DFT results

Cs2PbZr3O8 (R3m) / r2SCAN shifted to the HSE06 gap / n⊥c (λ = 589 nm): 2.03 / nc(589 nm): 1.90
trigonal BaAlNpO6 (P312) / r2SCAN shifted to the HSE06 gap / n⊥c (λ = 589 nm): 2.14 / nc(589 nm): 1.99